Simulation summary

Task: estimate the PET-OMat-S (machine-learned potential) result for Y5PtAu4 (101) (P4/mmm, no. 123) (6.9 Å thin film).
Answer: surface formation energy 1.0 J m-2

Q: What does BEEF-vdW give for L10 VPt (110) (13.2 Å thin film)?
A: The surface formation energy is 2.6 J m-2.

Task: estimate the LDA result for the (010) surface of InAlPAs (Pmm2) (10.2 Å film) (remark: doubtful: it includes the strain energy of another functional's geometry).
Answer: surface formation energy 0.9 J m-2

Task: estimate the r²SCAN result for VSn (001) (I4/mmm, no. 139) (14.8 Å thin film).
Answer: surface formation energy 0.6 J m-2